CdAlS2Cl (space group P2/m)
functional: DFT-HSE06
calculated bandgap: 2.50 eV

Sr3ZrTi2O9 (space group P-3m1), +2.25% shear strain between [11-20] and [0001]
functional: DFT-HSE06
calculated bandgap: 3.69 eV

Cs2InBiCl6 (space group P4/mmm), +3% shear deformation between [110] and [001]
functional: DFT-r2SCAN
calculated bandgap: 0.00 eV

ReSTe (space group R3m)
functional: r²SCAN+rVV10
calculated bandgap: 0.00 eV

NbMo3S8 (space group P-6m2), uniaxial [0001] strain of -0.75%
functional: GFN1-xTB (tight binding)
remark: doubtful: it relaxed to a cell whose proportions differ from the given one's by over 8%
calculated bandgap: 0.00 eV

cubic BaTiO3, -0.8% equibiaxial strain in (001)
functional: r²SCANh
calculated bandgap: 2.96 eV
expt.: unstrained BaTiO3 (Pm-3m): band gap 3.41 eV (thermal gap from high-temperature equilibrium conductivity (above 600 C), conductivity minimum vs PO2)

MgCdZnO3 (space group Cm), +1.5% (001) biaxial strain, out-of-plane dimension fixed
functional: HSE06@PBE
calculated bandgap: 2.26 eV

Nb2SSe3 (space group P-3m1)
functional: DFT (LDA)
calculated bandgap: 0.00 eV